Calculated properties

At the DFT (r2SCAN) level, Li9Ge4 (space group Cmcm) shows a mean ε2 over 800–2500 nm (interband only, no Drude term) of 17.